| crystal | symmetry | system | method | remark | result |
|---|---|---|---|---|---|
| 4H-SiC | - | Mn on C's site, 4H polytype, quasi-cubic (k) C site, charge +2, 3 unpaired electrons, Mn relaxed off the site, like an interstitial beside a vacancy, no free-carrier scattering, 1e20 defects/cm³ | r2SCAN + T-matrix and Boltzmann transport | this method missed its lab check on dopants that give free carriers; the defect's scattering is probably a little low; leaves out scattering by the defect's spin or reorientation | mean defect scattering rate of 2 THz phonons 0.84 ns⁻¹; mean defect scattering rate of 3 THz phonons 9.8 ns⁻¹; mean defect scattering rate of 4 THz phonons 250 ns⁻¹; mean defect scattering rate of 6 THz phonons 200 ns⁻¹; mean defect scattering rate of 8 THz phonons 220 ns⁻¹; mean defect scattering rate of 12 THz phonons 170 ns⁻¹ |
| beta-gallium sesquioxide | - | F incorporated on the O sublattice, threefold-coordinated O site with two octahedral Ga neighbors, +1 charge state, free-carrier scattering neglected, defect concentration 1 × 10²⁰ cm⁻³ | HSE06 (partly with r2SCAN force constants) + T-matrix and Boltzmann transport | the same calculation in r2SCAN missed its lab check on dopants that give free carriers; the defect's scattering is probably a little low; the longest shear waves are probably too slow | mean defect scattering rate of 1 THz phonons 0.088 ns⁻¹ |
| cubic diamond (carbon) | - | Li on a lattice site, neutral defect with 3 unpaired electrons, concentration 1 × 10²⁰ cm⁻³ | r2SCAN + T-matrix and Boltzmann transport | this method missed its lab check; leaves out scattering by the defect's spin or reorientation; rough, as an atom is too loosely held to be harmonic | mean defect scattering rate of 4 THz phonons 10 ns⁻¹; mean defect scattering rate of 6 THz phonons 7.5 ns⁻¹; mean defect scattering rate of 8 THz phonons 120 ns⁻¹; mean defect scattering rate of 12 THz phonons 48 ns⁻¹; mean defect scattering rate of 16 THz phonons 110 ns⁻¹; mean defect scattering rate of 24 THz phonons 120 ns⁻¹ |
| alpha-aluminum(III) oxide | - | Li incorporated on the Al sublattice, defect charge -2, concentration 1e20 cm⁻³, carrier-phonon scattering not included | r2SCAN + T-matrix and Boltzmann transport | this method missed its lab check on dopants that give free carriers; the defect's scattering is probably a little low | mean defect scattering rate of 2 THz phonons 0.28 ns⁻¹; mean defect scattering rate of 3 THz phonons 1.3 ns⁻¹; mean defect scattering rate of 4 THz phonons 3.7 ns⁻¹; mean defect scattering rate of 6 THz phonons 24 ns⁻¹; mean defect scattering rate of 8 THz phonons 67 ns⁻¹; mean defect scattering rate of 12 THz phonons 140 ns⁻¹ |
| zinc-blende gallium monoarsenide | F-43m | Na at an interstitial site, defect charge +1, concentration 1e20 cm⁻³, carrier-phonon scattering not included | HSE06 (partly with r2SCAN force constants) + T-matrix and Boltzmann transport | the same calculation in r2SCAN missed its lab check on dopants that give free carriers; the defect's scattering is probably a little low | mean defect scattering rate of 0.5 THz phonons 0.0091 ns⁻¹; mean defect scattering rate of 1 THz phonons 0.19 ns⁻¹; mean defect scattering rate of 1.5 THz phonons 1.4 ns⁻¹; mean defect scattering rate of 2 THz phonons 16 ns⁻¹; mean defect scattering rate of 3 THz phonons 68 ns⁻¹; mean defect scattering rate of 4 THz phonons 20 ns⁻¹ |